Simulation summary

- reaction cyclo[C(CH(CH3)2)CHCHC(CH3)(O)CHCH]* → cymene* + O* on Ru(10-11), cymene: p-cymene: harmonic transition-state theory on r2SCAN+rVV10//rev-vdW-DF2 (remark: the same calculation in rev-vdW-DF2 missed its lab check on barriers) log10 of the forward rate constant in s⁻¹ (200 °C) 8.3, log10 of the forward rate constant in s⁻¹ (300 °C) 9.2, log10 of the forward rate constant in s⁻¹ (400 °C) 9.8, log10 of the backward rate constant in s⁻¹ (300 °C, per site at unit coverages) -2.4
- CH3C(CH2)O* + O* → CH3C(CH)O* + OH* step on the (110) surface of Mo: harmonic transition-state theory on RPBE//rev-vdW-DF2 log10 of the forward rate constant in s⁻¹ (200 °C, per site at unit coverages) -1.1, log10 of the forward rate constant in s⁻¹ (300 °C, per site at unit coverages) 1.4, log10 of the forward rate constant in s⁻¹ (400 °C, per site at unit coverages) 3.1, log10 of the backward rate constant in s⁻¹ (300 °C, per site at unit coverages) 7.3